DFT results

HSE06 on r²SCAN geometries predicts that interstitial H (charge 0; as H on metal; nearest metals Zn at 1.7 Å, Zn at 2.3 Å, Zn at 2.9 Å, Ga at 3.1 Å and In at 3.4 Å) in low-density amorphous InGaZnO4 (5.24 g/cm³) (remark: not checked against measurements; a learned potential made the glass; this form is never the stable one in HSE06) has an rms width of the whole ESR spectrum from In, Ga and H hyperfine coupling of 20.1 mT, an RMS field spread σB of the whole In, Ga and H EPR hyperfine pattern about its center of gravity (largest single-nucleus contribution excluded) of 3.9 mT and a normalized participation ratio of the spin density (~170-atom cell) of 0.027.
ωB97M-V//ωB97X-D3(BJ) gives gaseous Rh(acac)⁻ (doublet, anion of: (acetylacetonato)rhodium) (remark: a ground state's spin is unsure; spin-contaminated) a quartet-state electronic energy with respect to the doublet state of 0.08 eV.
r²SCAN+rVV10 predicts that one N2 molecule in amorphous Al2SiO5 (at one cell's lowest site, centred 2.71 Å from the nearest atom of the undisturbed glass, closest contact N to Al 2.34 Å, at rest) (remark: a learned potential made the glass) has a highest harmonic eigenfrequency of the guest with the glass immobilised of 2490 cm^-1, a rigid-host harmonic frequency ω of guest mode 2 (in descending order of frequency) of 260 cm^-1, a 3rd highest harmonic vibrational wavenumber of the guest in the rigid glass of 240 cm^-1, a 4th highest harmonic frequency from the guest-only partial Hessian of 150 cm^-1, a 5th highest harmonic frequency from the guest-only partial Hessian of 100 cm^-1 and a 6th highest harmonic frequency from the guest-only partial Hessian of 70 cm^-1.
ωB97M-V/C-PCM//B3LYP-D4 predicts that the aqueous cleavage of the B-O bond of B(OH)2-OSi(OH)3 (a cluster model of borosilicate glass) by two HF (extra explicit H2O: 3, etchant: 1 mol/L, preassociated, mechanism: associative) (remark: this method missed its lab check) has a Gibbs free energy change from the separated reactants to the product complex at 25 °C of 2.0 kJ/mol.
HSE06//r²SCAN+rVV10 gives Si(100) slab with Cl surface coverage of 1.7 atoms per square nanometre, built from the bare p(2×2) surface with buckled dimers (1.18 nm² supercell) (remark: r2SCAN+rVV10 missed its lab check on level shifts) a slab VBM vs. vacuum of -5.79 eV and a lowest empty electronic level of the slab, measured from vacuum of -4.88 eV.
DFT-r2SCAN gives vacancy-assisted diffusion of substitutional nitrogen on carbon sites in C (carbon) in Fd-3m, cubic (path: the lowest for long-range travel, charge 0) (remark: this method missed its lab check) an energy barrier to migration with the cell volume changed hydrostatically by -1.5% of 5.579 eV, an energy barrier to migration with the cell volume changed hydrostatically by +1.5% of 5.738 eV, an Em at -2% biaxial (001) in-plane strain, most favourable orientation of 5.503 eV, an Em at +2% biaxial (001) in-plane strain, most favourable orientation of 5.891 eV, a diffusion barrier for the most favourable orientation under uniaxial [110] loading, strain -1% of 5.497 eV and a diffusion barrier for the most favourable orientation under uniaxial [110] loading, strain +1% of 5.576 eV.
r²SCAN+rVV10 gives Si-doped layered hexagonal Al0.67Sc0.33N with charge-compensating cation vacancies (Si on 6.25%, vacancies on 2.08% of cation sites), layers held flat (zero external stress, random alloy modelled by one Al28Sc16Si3N48 SQS) (remark: not checked against measurements) a lattice parameter a of 3.411 Å and a lattice constant c of 4.301 Å.
rev-vdW-DF2 predicts that the decomposition of adsorbed Si(CH3)2(OC(CH3)(CHC(CH3)(O))) to adsorbed acetylacetonate and adsorbed Si(CH3)2 on Ni(111) (acac: acetylacetonate) has a r(O···Si) of the scissile bond in the transition structure of 2.49 Å, an imaginary frequency of the transition state (magnitude, rigid slab) of 90 cm^-1, a net Bader charge of the adsorbate at the transition state of -0.48 e and an E_ZPE(TS) − E_ZPE(IS) of -0.05 eV.
r²SCAN+rVV10 gives the reaction CH3* + H* → CH4(g) (recombinative desorption) at two neighbouring top atoms (Ga-CH3 and Ga-H) on otherwise H-covered GaN(0001), strained by +1.5% in its plane (H on three top atoms in four, 1.08 nm² cell) a zero-point correction to the activation barrier of -0.08 eV and a difference in zero-point energy between the separated products and the reactant state (products minus reactant) of 0.01 eV.
r²SCAN+SOC gives Mg3Ru2 in P4132, cubic (r2SCAN-relaxed structure) a vF (Fermi-surface average) of 2.97 ×10⁵ m/s.
ωB97M-V//r²SCAN+rVV10 gives the reaction Al* + F* + Al(CH3)3(g) → Al(CH3)* + AlF(CH3)2(g) at a top Al atom (originally bonded to 5 F) on 5-fold site of α-AlF3(01-12) (1.92 nm² supercell) (remark: not checked against measurements; a state may be metastable) a reaction energy of ligand uptake of 0.68 eV.
r²SCAN+rVV10 gives the reaction Mo(CO)6 → Mo(CO)5* + CO on amorphous Si2N2O slab bearing NH2 (1.7 nm⁻²), OH (3.4 nm⁻²) and NH (3.4 nm⁻²) (surface cell area 1.18 nm²) (remark: one patch of a glass that a learned potential made; the slab has a lower form) a Bader charge on the reacting O atom in the transition state of -1.45 e, a Bader charge on the reacting Mo atom in the transition state of 1.46 e and a Bader charge on the reacting C atom in the transition state of 1.10 e.
r²SCAN+rVV10 predicts that a ferroelectric Pca2_1 ZrO2(001) film sandwiched between Zr(0001) electrodes under short-circuit conditions (8 cation planes thick, hcp Zr strained to fit the film, abrupt single-domain model, polarization counted from cubic fluorite, at the interface that the polarization points toward) (remark: not checked against measurements; the electrode is strained by up to 6.2%; an electrode reconstructed; the film reconstructed here) has a distance along the interface normal from the film's last cations to the 1st electrode layer of 2.76 Å, a rumpling of the electrode's first atomic plane of 0.71 Å, an areal charge density σ of the nearer electrode half from Bader analysis of 5.15 e/nm², a mean Bader charge q_Bader of the film's outermost O of -1.42 e and a maximum height of the film's O atoms above its outermost cation plane of 1.63 Å.
PW6B95-D3(BJ)//ωB97X-D3(BJ) predicts that the gas-phase silylation Ni(CH2CHCH2)Cp + SiH4 → Ni(CH2CHCH2)(SiH3) + CpH (remark: not checked against measurements) has a ΔrH(298 K) of 170.3 kJ/mol.
scalar-relativistic r²SCAN gives the Mn + Pt system (two neutral atoms in free space) (different orbitals for different spins, lowest state found) an expectation value of S² at a separation of 0.7 Å of 3.79, an expectation value of S² at a separation of 0.8 Å of 3.79, an expectation value of S² at a separation of 0.9 Å of 3.80, an expectation value of S² at a separation of 1 Å of 3.80, an expectation value of S² at a separation of 1.1 Å of 3.80 and an expectation value of S² at a separation of 1.2 Å of 0.75.
DFT-HSE06 predicts that P on Si's site next to interstitial H in 4H-SiC in P63mc (on the hexagonal site of Si, net spin 1 μB at charge +1 and 0 μB at charge 0, in a metastable form at charge +1) (remark: one charge is never the lowest (negative U); such barriers missed their lab check, and real ones can be far lower) has a height of the crossing point above the initial-state minimum in the configuration coordinate diagram, electron capture at q = +1 of 1.69 eV, a Marcus-theory energy barrier to electron capture, initial charge +1 of 0.90 eV, a classical hole capture barrier at charge 0 from the configuration coordinate diagram of 0.00 eV and a hole capture barrier from Marcus theory (initial charge state 0) of 0.00 eV.